## Na3VS4 (P-421c)
PBE results
formation energy per atom: -1.04 eV/atom

## NbRbS2 (P6_3/mmc, #194)
HSE06 results
computed bandgap: 1.15 eV

## SrNi2(PO4)2·2H2O (C2/m, #12)
r2SCAN+U results
formation energy per atom: -2.02 eV/atom

## CuF6Ga (R-3, #148), element: Li
r2SCAN results
computed bandgap of the Li-filled structure: 1.35 eV